Q: What does DFT-r2SCAN give for Ba6 Mg5 Zn1 (Cmmm)?
A: The wavelength (dip in reflectance) is 720 nm and the reflectance (dip in reflectance) is 46 %.

Q: What does DFT-r2SCAN give for Bi2 F11 Zn1 (Ibam)?
A: The wavelength (dip in reflectance) is 690 nm and the reflectance (dip in reflectance) is 3 %.

Task: estimate the DFT-r2SCAN result for Ag3 Ca2 In1 Sn4 (P4̄m2).
Answer: wavelength (dip in reflectance) 660 nm and reflectance (dip in reflectance) 50 %

Task: estimate the DFT-r2SCAN result for Mg3Rh2Si (Fd-3m).
Answer: wavelength (dip in reflectance) 520 nm and reflectance (dip in reflectance) 50 %